First-principles data

With SG4, we obtain for a neutral Ga vacancy (10-fold site) in Ga₄PdIr₂Ba (No. 166) (32-atom simulation cell, with respect to the elemental phases) (remark: doubtful: it includes the strain energy of another functional's geometry) a defect formation energy of 1.77 eV.
With AM05, we obtain for a neutral interstitial Cu atom in lanthanum orthoniobate (No. 13) (24-atom simulation cell, with respect to the elemental phases) (remark: doubtful: it includes the strain energy of another functional's geometry) a defect formation energy of 3.51 eV.
With HSE06 hybrid DFT, we obtain for a neutral Se-on-Te antisite (site 4 of 4) in Hg3Zn2SeTe4 (Imm2) (30-atom cell, from the pure elements) (remark: doubtful: it includes the strain energy of another functional's geometry) a defect formation energy of -0.22 eV.
With SevenNet-l3i5 (machine-learned potential), we obtain for a neutral Ru vacancy (8-fold site) in TiTaRu2 (Cmmm) (24-atom cell, from the pure elements) a defect formation energy of 2.00 eV.
With PET-OMat-S (machine-learned potential), we obtain for a neutral As antisite on the Sb site (site 3 of 3) in Ga₃AsSb₂ (No. 25) (24-atom simulation cell, with respect to the elemental phases) a defect formation energy of -0.25 eV.
Calculations on a neutral interstitial H atom in PdLi₂Br₆ (No. 162) (27-atom simulation cell, with respect to the elemental phases) with DFT (PBEsol) (remark: doubtful: it includes the strain energy of another functional's geometry) yield a defect formation energy of 0.30 eV.
Calculations on a neutral Cu antisite on the Sn site (next to 2 Au, 2 Cu and 8 Pd) in Sn₃Cu₂AuPd₆ (No. 47) (24-atom simulation cell, with respect to the elemental phases) with mBEEF (remark: doubtful: it includes the strain energy of another functional's geometry) yield a defect formation energy of 0.80 eV.
With r2SCAN+SOC, we obtain for a neutral Sc antisite on the Au site in AuPd₂Sc₅ (No. 140) (32-atom simulation cell, with respect to the elemental phases) (remark: doubtful: it includes the strain energy of another functional's geometry) a defect formation energy of 2.47 eV.
Calculations on a neutral Ag vacancy (4-fold site) in Al₄GaAg₃Sr₂ (No. 115) (30-atom simulation cell, with respect to the elemental phases) with r2SCAN meta-GGA yield a defect formation energy of 0.86 eV.
Calculations on a neutral Ca antisite on the Pd site in GaCuPdCa (No. 160) (32-atom simulation cell, with respect to the elemental phases) with DFT (PBEsol) yield a defect formation energy of 1.39 eV.
With DFT (PBEsol), we obtain for a neutral Ir vacancy in NiIrY₂B₂N₂ (No. 115) (32-atom simulation cell, with respect to the elemental phases) a defect formation energy of 3.30 eV.
Calculations on a neutral Ga vacancy in lithium tetraiodogallate (No. 82) (48-atom simulation cell, with respect to the elemental phases) with r2SCAN+D3(BJ)-ATM (remark: doubtful: it includes the strain energy of another functional's geometry) yield a defect formation energy of 3.96 eV.
Calculations on a neutral Ga antisite on the Co site in Ga₃Co₂ (No. 164) (30-atom host supercell, Ga-rich regime) with r2SCAN+SOC (remark: doubtful: it includes the strain energy of another functional's geometry) yield a defect formation energy of -0.37 eV.
With DFT (PBEsol), we obtain for a neutral In interstitial in InGa3As2Sb2 (Pmm2) (32-atom cell, from the pure elements) a defect formation energy of 2.15 eV.
Calculations on a neutral H interstitial in Y3InO (P63/mmc) (30-atom cell, from the pure elements) with HSE06 hybrid DFT (remark: doubtful: it includes the strain energy of another functional's geometry) yield a defect formation energy of -1.04 eV.
Calculations on a neutral Al-on-Ni antisite in LaNi2Al3 (P6/mmm) (54-atom cell, from the pure elements) with DFT (PBEsol) yield a defect formation energy of 0.48 eV.